Computed values

According to HSE06, Lu3VO7 in C2/m has a calculated minimum vertical gap between the valence and conduction bands of 4.60 eV.